Calculated properties

Task: estimate the DFT-r2SCAN result for ZrHf₃O₈ (space group No. 121) (remark: doubtful: it includes the strain energy of another functional's geometry).
Answer: mixing energy relative to HfO₂ and ZrO₂ in the P42/nmc structure 0.778 meV per atom

Q: What does DFT-PBE give for ZrHfO₄ (space group No. 88) (remark: doubtful: it includes the strain energy of another functional's geometry)?
A: The mixing energy relative to HfO₂ and ZrO₂ in the P42/nmc structure is 1.703 meV per atom.

Q: What does DFT-PBEsol give for HfZr3O8 (space group I-42m)?
A: The mixing energy relative to HfO₂ and ZrO₂ in the P42/nmc structure is 0.315 meV per atom.